{"compound": "La2Co3NiP4", "space_group": "No. 115", "method": "r²SCAN+SOC", "orbital moments (spins along c, La) [μB]": -0.005, "orbital moments (spins along a, La) [μB]": -0.004}
{"compound": "Hf4IrBi2", "space_group": "No. 140", "method": "r²SCAN", "field gradient's asymmetry (Hf)": 0.02, "field gradient Vzz (Ir) [×10²¹ V/m²]": -1.54, "field gradient's asymmetry (Ir)": 0.00}
{"compound": "CaPtAuGe2", "space_group": "No. 129", "system": "197Au nuclear gamma resonance (NGR) spectrum", "method": "r²SCAN", "quadrupole splitting (Au) [mm/s]": -0.23, "field gradient Vzz (Au) [×10²¹ V/m²]": -2.15, "field gradient's asymmetry (Au)": 0.00}
{"compound": "MgGeTeO6", "space_group": "No. 163", "system": "Sb substituting for Ge, assuming phase equilibrium with the bulk decomposition products", "method": "r²SCAN with HSE06 band edges", "remark": "further charges may be stable", "formation energy with Fermi level in mid gap [eV]": 0.55}
{"compound": "Cs2OsI2Cl4", "space_group": "I4/mmm", "method": "r²SCAN+rVV10", "mean Bader basin volume (Cs) [Å³]": 37.1, "mean Bader basin volume (Os) [Å³]": 15.1, "mean Bader basin volume (I) [Å³]": 43.4, "mean Bader basin volume (Cl) [Å³]": 29.8}
{"compound": "cubic AlP(100) grown on tetragonal Pb2ZrTiO6(100) [perovskite (110)]", "method": "r²SCAN+rVV10", "work of separation [J/m²]": 1.90, "interface dipole [eV]": 2.21}
{"compound": "ordered SnTe0.2Se0.8", "space_group": "No. 12", "system": "electron carriers", "method": "r²SCAN+SOC", "remark": "The undoped crystal's own electrons and holes change the coefficient by 10 μV/K or more up to 10¹⁸ per cm³ at 300 K, up to 10¹⁹ at 600 K and up to 10²⁰ at 900 K, and the second set's often at heavier doping and lower temperature too. Those values hang on the gap, and on giving electrons and holes the same relaxation time. r2SCAN usually makes a gap too narrow. HSE06 gives these bands a gap of 0.14 eV", "Seebeck coefficient at 900 K (doping 1e+21 per cm³) [μV/K]": -93}
{"compound": "Bi2CuO4", "space_group": "I4cm", "method": "r²SCAN", "rms displacement along one axis at 298 K (Bi) [Å]": 0.088, "rms displacement along one axis at 298 K (Cu) [Å]": 0.084, "rms displacement along one axis at 298 K (O) [Å]": 0.103}
{"compound": "Pbcn Mo2C(010) on Pnma BaSi2O5(100)", "method": "r²SCAN+rVV10", "remark": "this method failed a lab check: work of separation", "work of separation [J/m²]": 0.68}
{"compound": "Pt2AuAl", "space_group": "No. 123", "system": "197Au nuclear gamma resonance (NGR) spectrum", "method": "r²SCAN", "quadrupole splitting (Au) [mm/s]": 0.12, "field gradient Vzz (Au) [×10²¹ V/m²]": 1.11, "field gradient's asymmetry (Au)": 0.00}
{"compound": "PbUO4", "space_group": "No. 57", "system": "Pb-on-U antisite, under the most favorable growth conditions for the defect", "method": "r²SCAN with HSE06 band edges", "formation energy with Fermi level in mid gap [eV]": 1.24}
{"compound": "Na2ZnB6O11", "space_group": "No. 15", "system": "300 K", "method": "r²SCAN", "lattice thermal diffusivity [mm²/s]": 0.48, "heat capacity weighted anharmonic linewidth percent of frequency": 6.4}